monoclinic Ga₅GeBiAs₃(010) [Cm]; r2SCAN; surface energy 0.62 J/m²
orthorhombic Co₂FeSi₃ [Cmmm], compare: mixture; PBEsol against the same mixture relaxed again; E(compound) − E(competing-phase mixture) in PBEsol 140 meV/atom